Computed values

Sb$_2$Se$_2$S (space group R3m), hole transport by r2SCAN + spin-orbit coupling (remark: The undoped crystal's own electrons and holes change the coefficient by 10 μV/K or more up to 10¹⁸ per cm³ at 600 K and up to 10¹⁹ at 900 K, and the second set's often at heavier doping and lower temperature too. Those values hang on the gap, and on giving electrons and holes the same relaxation time. r2SCAN usually makes a gap too narrow. HSE06 gives these bands a gap of 0.55 eV) -> Seebeck coefficient α for a doping density of 1e+18/cm³ at 300 K 504 μV/K, Seebeck coefficient α for a doping density of 1e+19/cm³ at 300 K 319 μV/K, Seebeck coefficient α for a doping density of 1e+20/cm³ at 300 K 178 μV/K, Seebeck coefficient α for a doping density of 1e+21/cm³ at 300 K 56 μV/K
calcium peroxide (space group Pna2$_1$), electrons as charge carriers by HSE06 + spin-orbit coupling -> Seebeck coefficient α for a doping density of 1e+18/cm³ at 300 K -734 μV/K, Seebeck coefficient α for a doping density of 1e+19/cm³ at 300 K -536 μV/K, Seebeck coefficient α for a doping density of 1e+20/cm³ at 300 K -340 μV/K, Seebeck coefficient α for a doping density of 1e+21/cm³ at 300 K -162 μV/K
Sr$_5$Sb$_3$F (space group I4/mcm), electrons as charge carriers by HSE06 + spin-orbit coupling -> Seebeck coefficient α for a doping density of 1e+18/cm³ at 300 K -496 μV/K, Seebeck coefficient α for a doping density of 1e+19/cm³ at 300 K -301 μV/K, Seebeck coefficient α for a doping density of 1e+20/cm³ at 300 K -129 μV/K, Seebeck coefficient α for a doping density of 1e+21/cm³ at 300 K -35 μV/K
BaAu$_2$GeSe$_2$S$_2$ (space group C2), hole transport by HSE06 + spin-orbit coupling -> Seebeck coefficient α for a doping density of 1e+18/cm³ at 300 K 417 μV/K, Seebeck coefficient α for a doping density of 1e+19/cm³ at 300 K 223 μV/K, Seebeck coefficient α for a doping density of 1e+20/cm³ at 300 K 71 μV/K
Li4SrN2 (space group I41/amd), holes by HSE06 + spin-orbit coupling -> Seebeck coefficient α for a doping density of 1e+18/cm³ at 300 K 687 μV/K, Seebeck coefficient α for a doping density of 1e+19/cm³ at 300 K 488 μV/K, Seebeck coefficient α for a doping density of 1e+20/cm³ at 300 K 290 μV/K, Seebeck coefficient α for a doping density of 1e+21/cm³ at 300 K 100 μV/K
Ba$_2$PbUO$_6$ (space group Fm$\bar{3}$m), electrons as charge carriers by HSE06 + spin-orbit coupling (remark: The electrons are so heavy that they may hop rather than move in bands, which the calculation assumes) -> Seebeck coefficient α for a doping density of 1e+18/cm³ at 300 K -831 μV/K, Seebeck coefficient α for a doping density of 1e+19/cm³ at 300 K -634 μV/K, Seebeck coefficient α for a doping density of 1e+20/cm³ at 300 K -436 μV/K, Seebeck coefficient α for a doping density of 1e+21/cm³ at 300 K -237 μV/K
AsTeS$_2$ (space group P1), electrons as charge carriers by HSE06 + spin-orbit coupling -> Seebeck coefficient α for a doping density of 1e+18/cm³ at 300 K -507 μV/K, Seebeck coefficient α for a doping density of 1e+19/cm³ at 300 K -311 μV/K, Seebeck coefficient α for a doping density of 1e+20/cm³ at 300 K -129 μV/K, Seebeck coefficient α for a doping density of 1e+21/cm³ at 300 K -24 μV/K
LaH3 (space group Fm-3m), electrons by r2SCAN + spin-orbit coupling (remark: The undoped crystal's own electrons and holes change the coefficient by 10 μV/K or more up to 10¹⁹ per cm³ at 300 K, up to 10²⁰ at 600 K and up to 10²⁰ at 900 K, and the second set's often at heavier doping and lower temperature too. Those values, of which some even have their sign reversed, hang on the gap, and on giving electrons and holes the same relaxation time. r2SCAN usually makes a gap too narrow. HSE06 gives these bands a gap of 0.21 eV) -> Seebeck coefficient α for a doping density of 1e+18/cm³ at 300 K -24 μV/K, Seebeck coefficient α for a doping density of 1e+19/cm³ at 300 K -292 μV/K, Seebeck coefficient α for a doping density of 1e+20/cm³ at 300 K -185 μV/K, Seebeck coefficient α for a doping density of 1e+21/cm³ at 300 K -93 μV/K